First-principles data

1. CH3CH(CH)OH on the (0001) surface of cobalt: rev-vdW-DF2 shortest adsorbate-to-substrate C–Co bond distance 1.94 Å, shortest adsorbate-to-substrate H–Co bond distance 1.82 Å, shortest adsorbate-to-substrate O–Co bond distance 2.17 Å, r(C–H) within the adsorbate 1.16 Å, d_C–C of the adsorbed species 1.52 Å, r(C–O) within the adsorbate 1.47 Å
2. CH2CHCH2 on Al/Co-terminated CoAl(110): rev-vdW-DF2 shortest adsorbate-to-substrate C–Co bond distance 2.03 Å, d_max(C-H) within the adsorbate 1.10 Å, maximum C–C bond distance in the adsorbate 1.47 Å